crystal	system	functional	remark	separation between the P under attack and the departing O [angstrom]	P···S separation of the attacked centre and the guest molecule's S [angstrom]	distance between the attacking molecule's sulfur and the transferring hydrogen [angstrom]	leaving O–transferred H separation [angstrom]
Si32P4O74 model of phosphosilicate glass with one phosphorus atom per eight silicon atoms	reaction P-O + H2S → P-SH + H-O of one molecule with one P-O bond, unreacted molecule beside a typical bond of length 1.56 Å, where the P under attack has 4 O neighbors and the departing O has 1 P and 1 Si, at 153° to the bond	r2SCAN+rVV10	the glass is a bond-switching model	1.55	3.44	1.35	4.13